Calculated properties

HSE gives Zr substituting for Nb in a sheet of NbSn3S8 (1 in 4) a work function of 5.77 eV.
DFT-LDA gives NbMnCoGa(110) surface (F-43m) (10.4 Å thick) a work function of 4.51 eV.
r²SCAN gives Fe3Pt2Ni(110) surface (P4/mmm) (11.2 Å thick) a work function of 4.76 eV.
r²SCAN gives Sc3Rh2Ag(110) surface (P4/mmm) (6.8 Å thick) a work function of 3.81 eV.
DFT-LDA gives the (11-20) surface of Ti6GaC (R-3) (3.9 Å film) a work function of 3.42 eV.
DFT-LDA gives LaCoIrGe2(100) surface (I-4m2) (8.2 Å thick) a work function of 4.24 eV.
r²SCAN gives Ta4Nb5(100) surface (I4/mmm) (9.8 Å thick) a work function of 3.58 eV.
BLYP predicts that La2Rh2Au(110) surface (Cmmm) (11.4 Å thick) has a work function of 2.40 eV.